First-principles data

When a neutral vacant oxygen site (next to 2 B) in stillwellite-type SrBPO5 (24-atom simulation cell, with respect to the elemental phases) is calculated with mBEEF (remark: doubtful: it includes the strain energy of another functional's geometry), the defect formation enthalpy ΔH_f is 6.63 eV.
We ran SCAN+rVV10 on cubic Tl2ReCl6 in Fm-3m (remark: not the ground state) and found that its calculated largest energy gap near the Fermi level is 1.528 eV and its calculated occupied-unoccupied gap is 1.528 eV.
We ran LAK on a neutral vacant zinc site (site 6 of 6) in monoclinic Zn6S3SeTe2 in Cm (24-atom simulation cell, with respect to the elemental phases) (remark: doubtful: it includes the strain energy of another functional's geometry) and found that its defect formation enthalpy ΔH_f is 2.82 eV.
When tin replacing titanium in B11 TiAu (site fraction 1/16) is calculated with GAM, the DOS within ~0.4 eV of E_F is 0.595 states/eV per atom.
When tetragonal SrRhGa3 in I4mm is calculated with PBEsol, the V/N is 19.8 Å³/atom.
We ran HSE06 on the tetragonal BeGeN2 (110) surface in I-42d (film thickness 7.4 Å) and found that its average nearest-neighbor distance ⟨d_NN⟩ is 1.722 Å, its vertical distance between the film's topmost and bottommost nuclei is 5.923 Å and its shortest interatomic contact is 1.612 Å.
When titanium replacing tantalum (next to 5 Ru and 3 Ta) in trigonal Ta2Ru in P-3m1 (site fraction 1/24) is calculated with PBEsol, the DOS within ~0.4 eV of E_F is 0.500 states/eV per atom.
We ran HSE06 on the hexagonal Hf4C2SiGe (11-20) surface in P-6m2 (film thickness 4.9 Å) and found that its work function Φ is 3.25 eV.
We ran HSE06 on monoclinic Fe2Pd2Ni5 in C2/m and found that its formation energy is -0.22 eV atom⁻¹.
We ran PBEsol on the (110) surface of RhPt5Pd4 in P4/mmm (5.8 Å film) and found that its DOS within ~0.2 eV of E_F is 1.867 states/eV per atom.
When a film, in (001) orientation, of Ru2Co3 (around 13 Å thick, {110} surface in the parent cubic setting, substitutional Cu on the outermost Ru sites) is calculated with PBEsol+DMFT, the calculated band gap is 0.00 eV.
When the rhombohedral CsReCl6 (11-20) surface in R-3 (film thickness 9.3 Å) is calculated with HSE12s (remark: doubtful: this k-mesh is coarse for a metal), the electron affinity χ is 6.31 eV.